PET-OMat-S (machine-learned potential) gives substitutional Be on the Mn site (5-fold site) in Mn3N2 in I4/mmm, no. 139 (site fraction 1/24) a substitution energy of -0.13 eV.
mBEEF gives substitutional Ba on the Nb site in δ′-NbN (site fraction 1/24) (remark: doubtful: it includes the strain energy of another functional's geometry) a substitution energy of 5.91 eV.
MS-PBEl predicts that substitutional Te on the P site (site 4 of 4) in RuSi4P4 in P1, no. 1 (site fraction 1/24) (remark: doubtful: it includes the strain energy of another functional's geometry) has a substitution energy of 2.66 eV.
DFT-PBEsol gives Ta substituting for Sn in Sr2SnO4 in P42/ncm (1 in 4) (remark: doubtful) a substitution energy of -2.73 eV.
DFT-PBEsol gives substitutional Zn on the Ga site in Ga3Sc10As3 in P-62m, no. 189 (site fraction 1/6) a substitution energy of 1.09 eV.
DFT-r2SCAN gives substitutional B on the C site (site 1 of 8) in NbZr3Si4C8 in Pm, no. 6 (site fraction 1/16) a substitution energy of 0.89 eV.
MS-B86bl predicts that substitutional Cl on the S site in UPS in P4/nmm, no. 129 (site fraction 1/8) (remark: doubtful: it includes the strain energy of another functional's geometry) has a substitution energy of 1.04 eV.
WC predicts that S substituting for O (2-fold site) in CdPtRh2O6 in Cmmm (1 in 24) (remark: doubtful: it includes the strain energy of another functional's geometry) has a substitution energy of 1.89 eV.
DFT-PBEsol predicts that substitutional Al on the Si site in EuKSiS4 in P21/m, no. 11 (site fraction 1/4) has a substitution energy of -0.06 eV.
SCAN+rVV10 gives substitutional Ga on the In site (site 1 of 7) in In7As2Sb5 in P1, no. 1 (site fraction 1/14) (remark: doubtful: it includes the strain energy of another functional's geometry) a substitution energy of 0.04 eV.
DFT-PBEsol predicts that W substituting for Zr (site 1 of 2) in HfZr4C5 in C2/m (1 in 12) (remark: doubtful) has a substitution energy of 1.58 eV.
PET-OMat-S (machine-learned potential) gives substitutional Lu on the Sn site in ilmenite SnCdO3 (site fraction 1/8) a substitution energy of -3.58 eV.
DFT-r2SCAN predicts that substitutional Sn on the Bi site in BiAg4Sb in F-43m, no. 216 (site fraction 1/4) (remark: doubtful) has a substitution energy of -0.07 eV.
AM05 gives In substituting for Ir in L12 TiIr3 in Pm-3m (1 in 24) (remark: doubtful: it includes the strain energy of another functional's geometry) a substitution energy of 0.86 eV.
DFT-PBEsol gives substitutional Hf on the Zr site in Rh2ZrSc in Fm-3m, no. 225 (site fraction 1/8) a substitution energy of -0.17 eV.
PET-MAD-S 1.6 (machine-learned potential) gives substitutional Hf on the Lu site in double perovskite BiLuSr2O6 (site fraction 1/4) a substitution energy of -1.07 eV.
DFT-r2SCAN predicts that substitutional Hf on the Mn site in GaMnGe in P4/nmm, no. 129 (site fraction 1/8) has a substitution energy of -0.23 eV.
MACE-MPA-0 (machine-learned potential) predicts that substitutional Al on the Ta site in wolframite-type TaScO4 (site fraction 1/4) has a substitution energy of 5.39 eV.
PBEsol+D3(BJ) gives substitutional Pb on the Cu site in GaInCuAgSe4 in I-4, no. 82 (site fraction 1/4) (remark: doubtful: it includes the strain energy of another functional's geometry) a substitution energy of 0.91 eV.
DFT-r2SCAN predicts that substitutional Hf on the W site (site 2 of 7) in Cr3W13 in Amm2, no. 38 (site fraction 1/26) has a substitution energy of 0.07 eV.
DFT-HSE06 predicts that Cu substituting for Pd (next to 4 Co, 5 Ni and 3 Pd) in Co2Pd3Ni3 in Cm (1 in 9) (remark: doubtful: it includes the strain energy of another functional's geometry) has a substitution energy of 0.69 eV.
DFT-r2SCAN predicts that substitutional Ag on the Rh site in Rh2MnSc in P4/mmm, no. 123 (site fraction 1/16) has a substitution energy of 1.17 eV.
optB88-vdW gives substitutional Mg on the Zn site (next to 4 Sc, 3 Zn and 4 Zr) in Zn2Zr3Sc2 in R3m, no. 160 (site fraction 1/8) (remark: doubtful: it includes the strain energy of another functional's geometry) a substitution energy of 0.80 eV.
WC predicts that substitutional Nb on the Zr site (site 1 of 4) in Zr5Te6 in P-3m1, no. 164 (site fraction 1/15) (remark: doubtful: it includes the strain energy of another functional's geometry) has a substitution energy of 1.59 eV.